DFT results

optB88-vdW//r2SCAN+rVV10 predicts that hydridodimethylaluminium adsorbed on a full inhibitor layer of (dimethylamino)trimethylsilane (bound by SiMe3(NMe2) + H* → SiC3H9* + C2H7N; 2.8 per nm²) on a-SiO2 with a surface OH coverage of 4.1 per nm² (A = 1.45 nm² per cell) (remark: not checked against measurements; one patch of a glass that a learned potential made; the slab has a lower form) has an adsorption energy for molecular (undissociated) adsorption, negative if favourable of -0.79 eV.
optB88-vdW//r2SCAN+rVV10 gives TiBr4 adsorbed on a full inhibitor layer of butanethiol (bound by BuSH → C4H9S* + ½ H2; 6.1 per nm²) on clean (111) facet of Cu (A = 1.48 nm² per cell) (remark: not checked against measurements) an adsorption energy for molecular (undissociated) adsorption, negative if favourable of -0.67 eV.
rev-vdW-DF2//r2SCAN+rVV10 gives MoO2Cl2 adsorbed on a full inhibitor layer of aniline (bound by aniline → C6H6N* + ½ H2; 3.9 per nm²), less one molecule per cell, on (110)-oriented Mo with a (2×1) superstructure of O in threefold hollows (one O per two surface Mo atoms) (A = 1.82 nm² per cell) (remark: not checked against measurements) an adsorption energy for molecular (undissociated) adsorption, negative if favourable of -1.61 eV.
r2SCAN+rVV10 predicts that MoCl5 adsorbed on a full inhibitor layer of (dimethylamino)trimethylsilane (bound by SiMe3(NMe2) → SiC5H14N* + ½ H2; 1.9 per nm²), less one molecule per cell, on bare cubic TaN(100), distorted (1.54 nm² cell) (remark: not checked against measurements; its electronic state is in doubt; the ideal slab's distortion is peculiar to this cell) has an adsorption energy for molecular (undissociated) adsorption, negative if favourable of -7.79 eV.
r2SCAN+rVV10 gives HfCl4 adsorbed on a full inhibitor layer of CF3C2H4SH (bound by CF3C2H4SH → C3H4SF3* + ½ H2; 6.1 per nm²) on bare W(110) (1.48 nm² cell) (remark: not checked against measurements) an adsorption energy for molecular (undissociated) adsorption, negative if favourable of -0.35 eV.
r2SCAN+rVV10 gives tetrakis(ethylmethylamido)hafnium adsorbed on Si(100)-(2×1) surface with one OH and one H per dimer and all OH groups aligned on one side of the row (A = 1.18 nm² per cell) (remark: not checked against measurements; crowded by its periodic images) an adsorption energy for molecular (undissociated) adsorption, negative if favourable of -1.26 eV.
optB88-vdW//r2SCAN+rVV10 gives (cyclopentadienyl)tris(dimethylamido)hafnium adsorbed on a full inhibitor layer of benzotriazole (bound by benzotriazole + OH* → C6H4N3* + H2O; 4.2 per nm²), less one molecule per cell, on amorphous HfO2 with 6.7 OH per nm² (1.19 nm² cell) (remark: not checked against measurements; one patch of a glass that a learned potential made) an adsorption energy for molecular (undissociated) adsorption, negative if favourable of -1.07 eV.
optB88-vdW//r2SCAN+rVV10 gives tricarbonyl(trimethylenemethane)ruthenium adsorbed on a full inhibitor layer of hexafluoroacetylacetone (enol) (bound by Hhfac → C5HO2F6* + ½ H2; 2.5 per nm²) on clean (0001) facet of Ru (A = 1.57 nm² per cell) (remark: not checked against measurements) an adsorption energy for molecular (undissociated) adsorption, negative if favourable of -0.58 eV.
rev-vdW-DF2//r2SCAN+rVV10 predicts that MoO2Cl2 adsorbed on a full inhibitor layer of iodoethane (bound by EtI → C2H5* + I*; 1.7 per nm²) on bare (100) face of TiN (A = 1.78 nm² per cell) (remark: not checked against measurements) has an adsorption energy for molecular (undissociated) adsorption, negative if favourable of -3.13 eV.
optB88-vdW//r2SCAN+rVV10 predicts that H2O adsorbed on a full inhibitor layer of trimethoxy(propyl)silane (bound by Si(nPr)(OMe)3 → SiC5H13O2* + CH3O*; 1.3 per nm²) on pristine C54-TiSi2(001) (A = 1.57 nm² per cell) (remark: r2SCAN+rVV10 missed its lab check on layers' densities and losses; the slab has a lower form) has an adsorption energy for molecular (undissociated) adsorption, negative if favourable of -0.86 eV.
rev-vdW-DF2//r2SCAN+rVV10 gives bis(ethylcyclopentadienyl)ruthenium adsorbed on clean (110) facet of Ta (A = 1.23 nm² per cell) (remark: this method missed its lab check on desorption; the adsorbed molecule has a nearly broken bond) an adsorption energy for molecular (undissociated) adsorption, negative if favourable of -3.91 eV.
rev-vdW-DF2//r2SCAN+rVV10 predicts that H2 adsorbed on amorphous MoO3 with 4.1 OH per nm² (a model of molybdenum's native oxide), carrying the product of O-H* + Ru(acac)2(CO)2 → O-Ru(acac)(CO)2* + Hacac (A = 1.46 nm² per cell) (remark: not checked against measurements; one patch of a glass that a learned potential made; the precursor's own reaction is doubtful) has an adsorption energy for molecular (undissociated) adsorption, negative if favourable of -0.04 eV.
HSE06-D3(BJ)//r2SCAN+rVV10 gives (1,3-cyclohexadiene)(p-cymene)ruthenium adsorbed on w-CoO(0001) with a bridging OH density of 5.7 × 10¹⁴ cm⁻² (Co native oxide model) (A = 1.40 nm² per cell) (remark: not checked against measurements) an adsorption energy for molecular (undissociated) adsorption, negative if favourable of -1.21 eV.
r2SCAN+rVV10 gives bis(cyclopentadienyl)dihydridomolybdenum adsorbed on a full inhibitor layer of acetic acid (bound by AcOH + NH2* → C2H3O2* + NH3; 4.3 per nm²), less one molecule per cell, on a-Si3N4 surface bearing 4.3 NH2 groups and 4.3 NH groups per nm² (A = 1.16 nm² per cell) (remark: not checked against measurements; one patch of a glass that a learned potential made; the slab has a lower form) an adsorption energy for molecular (undissociated) adsorption, negative if favourable of -0.87 eV.
ωB97M-V//r2SCAN+rVV10 gives tetrakis(dimethylamido)hafnium adsorbed on a full inhibitor layer of aniline (bound by aniline + OH* → C6H6N* + H2O; 3.3 per nm²), less one molecule per cell, on hydroxylated (0001) surface of hexagonal La2O3 with 10.0 OH groups per nm² (A = 1.20 nm² per cell) (remark: not checked against measurements; the slab has a lower form; the surface has many forms, and lower ones may exist) an adsorption energy for molecular (undissociated) adsorption, negative if favourable of -1.05 eV.
optB88-vdW//r2SCAN+rVV10 predicts that bis(acetylacetonato)dioxomolybdenum adsorbed on a full inhibitor layer of bis(dimethylamino)dimethylsilane (bound by SiMe2(NMe2)2 + H* → SiC4H12N* + C2H7N; 1.8 per nm²), less one molecule per cell, on amorphous Al2O3 with 7.2 OH per nm² (1.11 nm² cell) (remark: not checked against measurements; crowded by its periodic images; one patch of a glass that a learned potential made; the slab has a lower form) has an adsorption energy for molecular (undissociated) adsorption, negative if favourable of -2.18 eV.
optB88-vdW//r2SCAN+rVV10 predicts that MoOCl4 adsorbed on clean (111) facet of Rh (A = 0.99 nm² per cell) (remark: not checked against measurements; a lower, reacted state exists; its electronic state is in doubt; r2SCAN+rVV10's magnetism here may be an artefact) has an adsorption energy for molecular (undissociated) adsorption, negative if favourable of -3.22 eV.
rev-vdW-DF2//r2SCAN+rVV10 gives tricarbonyl(cycloheptatriene)molybdenum adsorbed on hydroxylated monoclinic ZrO2(-111), with 4.5 bridging OH per nm² (1.33 nm² cell) (remark: not checked against measurements; a lower, reacted state exists; includes a rearrangement of the surface) an adsorption energy for molecular (undissociated) adsorption, negative if favourable of -0.87 eV.
rev-vdW-DF2//r2SCAN+rVV10 predicts that MoO2Cl2 adsorbed on a full inhibitor layer of butylphosphonic acid (bound by BuPO3H2 → PC4H10O3* + ½ H2; 5.4 per nm²), less one molecule per cell, on bare Co(0001) (1.47 nm² cell) (remark: not checked against measurements; it binds more strongly between the inhibitors) has an adsorption energy for molecular (undissociated) adsorption, negative if favourable of -0.67 eV.